When CrTaTe4 (Cmmm) is calculated with SevenNet-l3i5 (machine-learned potential), the lowest optical phonon frequency at Γ (imaginary shown as negative) is -34.96 cm^-1. When ZrGeSi2O8 (C2/m) is calculated with DFT-PBEsol, the lowest optical phonon frequency at Γ (imaginary shown as negative) is 46.71 cm^-1, the mean electronic dielectric constant ε∞ is 4.314 and the zero-frequency electronic refractive index (directional average) is 2.077. When SnSiO4 (Cmmm) ((100) in-plane biaxial strain of -3%) is calculated with DFT-PBEsol, the lowest optical phonon frequency at Γ (imaginary shown as negative) is 112.6 cm^-1. When tellurium-I (under uniaxial strain of +1.6% in the [1-100] direction, other dimensions fixed) is calculated with DFT-PBEsol, the lowest optical phonon frequency at Γ (imaginary shown as negative) is 79.44 cm^-1. We ran PET-OMat-S (machine-learned potential) on rock-salt GeC (Fm-3m) (+1.5% biaxial strain in the (001) plane) and found that its lowest optical phonon frequency at Γ (imaginary shown as negative) is -36.86 cm^-1. We ran DFT (LDA) on Ni2NBr (P-4m2) and found that its lowest optical phonon frequency at Γ (imaginary shown as negative) is 96.75 cm^-1. We ran DFT-PBEsol on HfZrO4 (P-4m2) (+3% biaxial strain in the (001) plane) and found that its lowest optical phonon frequency at Γ (imaginary shown as negative) is -54.56 cm^-1 and its mean electronic dielectric constant ε∞ is 5.417. When GeSb2Te4 (I-4m2) is calculated with DFT-PBE, the lowest optical phonon frequency at Γ (imaginary shown as negative) is -110.4 cm^-1. We ran DFT-PBE on wurtzite indium(III) antimonide (P6_3mc) ((11-20) in-plane biaxial strain of +3%) and found that its lowest optical phonon frequency at Γ (imaginary shown as negative) is 32.45 cm^-1. We ran SevenNet-0+D3(BJ) (machine-learned potential) on CdHg2S3 (P3m1) and found that its lowest optical phonon frequency at Γ (imaginary shown as negative) is 17.92 cm^-1. We ran PET-OMAD-S (machine-learned potential) on a sheet of GeSnS2Se2 and found that its lowest optical phonon frequency at Γ (imaginary shown as negative) is 72.93 cm^-1. When ScGa3Al2As6 (P3m1) is calculated with DFT-PBEsol, the lowest optical phonon frequency at Γ (imaginary shown as negative) is 17.25 cm^-1. We ran DFT-PBEsol on a sheet of NbS2 (+2% biaxial strain in its plane) and found that its lowest optical phonon frequency at Γ (imaginary shown as negative) is 206.1 cm^-1. When HfZrTi2O8 (Cm) (-2% [010] uniaxial strain) is calculated with DFT-PBEsol, the lowest optical phonon frequency at Γ (imaginary shown as negative) is 96.29 cm^-1, the mean electronic dielectric constant ε∞ is 4.893 and the zero-frequency electronic refractive index (directional average) is 2.212. We ran PET-MAD-S 1.6 (machine-learned potential) on HfNb2Mo3N6 (P3m1) and found that its lowest optical phonon frequency at Γ (imaginary shown as negative) is 85.42 cm^-1. We ran DFT (LDA) on potassium arsenide (Fm-3m) and found that its lowest optical phonon frequency at Γ (imaginary shown as negative) is 70.25 cm^-1. When MgZnSeTe (Pmm2) is calculated with DFT-PBEsol, the lowest optical phonon frequency at Γ (imaginary shown as negative) is 53.41 cm^-1. We ran DFT-PBEsol on calcium fluoride (P4_2/mnm) and found that its lowest optical phonon frequency at Γ (imaginary shown as negative) is 49.17 cm^-1, its mean electronic dielectric constant ε∞ is 2.131, its zero-frequency electronic refractive index (directional average) is 1.460 and its ne − no is 0.034. Experimentally, CaF2 (Fm-3m) has a refractive index of 1.43 (typical value) and a size of the birefringence of 0.0025 (evaporated film, from columnar microstructure, optic axis normal to film). Experimentally, CaF2 (fluorite, Fm-3m) has an electronic permittivity of 2.06 (above 10^12 Hz). We ran MACE-MPA-0+D3(BJ) (machine-learned potential) on silver(I) chloride (P6_3mc) and found that its lowest optical phonon frequency at Γ (imaginary shown as negative) is 10.50 cm^-1. When phosphorus (Cmce) (under an applied pressure of 2 GPa) is calculated with DFT (LDA), the lowest optical phonon frequency at Γ (imaginary shown as negative) is 58.82 cm^-1. When Zn3SSeTe (P3m1) is calculated with SevenNet-0 (machine-learned potential), the lowest optical phonon frequency at Γ (imaginary shown as negative) is 41.64 cm^-1. When Y3CdAlS7 (P6_3) is calculated with PET-MAD-S 1.6 (machine-learned potential), the lowest optical phonon frequency at Γ (imaginary shown as negative) is 56.48 cm^-1. We ran DFT-PBEsol on FeTeSe (Pmn2_1) (-1.5% [010] uniaxial strain) and found that its lowest optical phonon frequency at Γ (imaginary shown as negative) is 124.3 cm^-1. We ran DFT-PBEsol on AlZrCN (P4/mmm) ((001) in-plane biaxial strain of -0.75%) and found that its lowest optical phonon frequency at Γ (imaginary shown as negative) is 51.66 cm^-1. When anatase hafnia (I4_1/amd) is calculated with PET-OMAD-S (machine-learned potential), the lowest optical phonon frequency at Γ (imaginary shown as negative) is 108.2 cm^-1. When InAlPSb (R3m) is calculated with DFT-PBE, the lowest optical phonon frequency at Γ (imaginary shown as negative) is 51.62 cm^-1. We ran DFT-PBE on NiAs-type platinum monobismuthide and found that its lowest optical phonon frequency at Γ (imaginary shown as negative) is 65.61 cm^-1. When TiVO4 (Pmc21) is calculated with MACE-MPA-0 (machine-learned potential), the lowest optical phonon frequency at Γ (imaginary shown as negative) is 18.31 cm^-1. When Mn5Sn3 (P6_3/mcm) is calculated with PET-OMat-S (machine-learned potential), the lowest optical phonon frequency at Γ (imaginary shown as negative) is 57.83 cm^-1. We ran MACE-MPA-0 (machine-learned potential) on HfVSe4 (Pc) and found that its lowest optical phonon frequency at Γ (imaginary shown as negative) is 48.92 cm^-1. We ran PET-OMAD-S (machine-learned potential) on GaSbBN3 (P3m1) and found that its lowest optical phonon frequency at Γ (imaginary shown as negative) is -53.78 cm^-1. We ran DFT-PBE on greenockite (cadmium sulphide) (under an applied pressure of 3 GPa) and found that its lowest optical phonon frequency at Γ (imaginary shown as negative) is 38.49 cm^-1.